## MnCdOS (P4/nmm), on the lattice of CdCoOS
DFT-r2SCAN results
average nearest-neighbour interatomic distance: 2.278 Å
avg. NN distance at the Mn site (4 neighbors): 1.996 Å